Calculated properties

cubic GeMgZn [F$\bar{4}$3m, #216] by PET-OMAD-S (machine-learned potential) (remark: without LO-TO splitting) -> highest Γ-point phonon frequency 229 cm⁻¹
orthorhombic C$_2$NbSi$_2$Ti$_3$ [Pmm2, #25] by r²SCAN -> density of electronic states g(E) within roughly 0.2 eV on either side of the Fermi level 0.610 states/eV per atom
orthorhombic AgCsF$_4$Rb$_2$ [Imm2, #44] by GGA-PBEsol -> frequency of the lowest Γ-point optical mode (negative values denote imaginary frequencies) 32.02 cm⁻¹, average ε$_∞$ 2.545, mean long-wavelength refractive index 1.595
L12 FePt3 [Pm-3m], -1.6% biaxial strain in the (001) plane by GGA-PBEsol (remark: not the ground state; without LO-TO splitting) -> highest Γ-point phonon frequency 205 cm⁻¹
trigonal Cd$_4$Se$_5$TeZn$_2$ [P3m1, #156] by GGA-PBEsol -> ΔE$_f$ -0.5 eV/atom
rhombohedral CuSiSr$_2$ [R3m, #160] by GGA-PBEsol -> in-plane ρλ product 16.10 10⁻¹⁶ Ω m², ρλ figure of merit for c-axis transport 157.6 10⁻¹⁶ Ω m², ν (Hill average) 0.287
monoclinic BaK$_4$Se$_2$SnTe$_2$ [Pm, #6] by r2SCAN+rVV10+SOC -> ΔE$_f$ -1.2 eV/atom
tetragonal Re$_3$Ta [P4/nmm, #129] by SevenNet-0 (machine-learned potential) -> ΔE$_f$ -0.2 eV/atom
tetragonal Al$_2$HfMn$_3$ [P4/mmm, #123], under +1.8% shear between [100] and [001] by PBEsol+SOC -> density of electronic states g(E) within roughly 0.2 eV on either side of the Fermi level 1.040 states/eV per atom, maximum local spin moment 2.752 Bohr magnetons, maximum absolute site-resolved orbital moment m$_{orb}$ 0.032 Bohr magnetons
orthorhombic ordered W$_{0.25}$Mo$_{0.75}$Te$_2$ [Imm2, #44] by optB88-vdW -> m$_h$* (harmonic average over directions) 1.387 m0
tetragonal Au$_4$Mg$_2$Rh [I4/mmm, #139] by GGA-PBEsol -> bulk elastic modulus 126 GPa
monoclinic Ba$_2$LaO$_6$Ta [C2/m, #12], at 2.5 GPa by HSE -> computed E$_g$ (direct) 5.290 eV